r²SCAN predicts that NiPt (space group #38) has a longest distance from Pt to its first shell of neighbours of 2.809 Å. r2SCAN+D3(BJ) predicts that NbPtS2Se2 (space group #6) (under 2 GPa pressure) has a longest distance from Pt to its first shell of neighbours of 2.577 Å and a change in volume of -4.822 %. r²SCAN gives PtSi4 (space group Ccce) (at 5 GPa) a longest distance from Pt to its first shell of neighbours of 2.489 Å and a change in volume of -3.173 %. PBEsol predicts that Cr3PtAu4 (space group #10) (+1.2% [100] uniaxial strain) has a longest distance from Pt to its first shell of neighbours of 2.840 Å and a mean transverse strain of -0.345 %. PBEsol predicts that MnPt7 (space group Cmmm) has a longest distance from Pt to its first shell of neighbours of 2.843 Å. r2SCAN+D3(BJ) predicts that SnPt3S3Se5 (space group #6) (under biaxial strain of +1% in the (001) plane) has a longest distance from Pt to its first shell of neighbours of 2.531 Å and a strain normal to the (001) plane of -1.766 %. r2SCAN+rVV10 gives Zr2Pt2Te3Se5 (space group #6) (+1.6% [010] uniaxial strain) a longest distance from Pt to its first shell of neighbours of 2.642 Å and a mean transverse strain of -0.520 %. r2SCAN+D3(BJ) gives C10H8Cl2F2N2Pt (space group #2) a longest distance from Pt to its first shell of neighbours of 2.011 Å.